Computed values

We ran DFT-HSE06 on ordered In0.6Ga0.4Te (I4/mmm) and found that its average DOS within approximately ±0.2 eV of the Fermi level is 0.376 states/eV per atom.
We ran DFT-r2SCAN on Pt substituting for Pd (site 1 of 3) in Ca2Pd4Ga3Si (P-4m2) (12.5% Pt) and found that its unit-cell edge length a is 4.194 Å, its unit-cell edge length c is 10.48 Å, its average distance from the dopant site to its 4 nearest neighbors is 2.511 Å and its relative change in mean atomic volume is 0.262 %.
When a niobium-for-tantalum substitution in Ta2V3Ni (R-3m) (substituted fraction x = 1/8) is calculated with DFT-PBEsol, the unit-cell edge length a is 4.864 Å, the unit-cell edge length c is 12.38 Å, the average distance from the dopant site to its 16 nearest neighbors is 2.925 Å and the relative change in mean atomic volume is 0.064 %.
We ran PBEsol+U on Pb2UCoO6 (Fm-3m) (remark: doubtful) and found that its average DOS within approximately ±0.4 eV of the Fermi level is 0.364 states/eV per atom and its spin polarisation near the Fermi level is -99.52 %.
We ran PBEsol+DMFT on an arsenic-for-germanium substitution in ordered ScVGe0.5Si0.5 (P4mm) (substituted fraction x = 1/4) and found that its long-time d-shell moment in the paramagnet (maximum over sites) is 0.272 μB and its largest instantaneous d-electron local moment is 1.889 μB.
We ran MACE-MPA-0 (machine-learned potential) on RhPdAu7 (Imm2) and found that its volume is 17.3 Å³/atom.
When the Sr2InSn(100) surface (P21/m) (12.5 Å thick) is calculated with DFT-HSE06, the workfunction is 3.03 eV.
We ran LAK on Y6SiS5 (C2/m) (remark: doubtful: it includes the strain energy of another functional's geometry) and found that its formation energy per atom is -2.02 eV per atom.